Computed values

Hf3Fe8In (space group R3m) by r2SCAN → site-projected magnetic moment of In -0.09 Bohr magnetons
CsGdSeTe2Zn (space group Cmcm, no. 63) by r²SCAN+rVV10 → net spin moment 0.00 μ_B/atom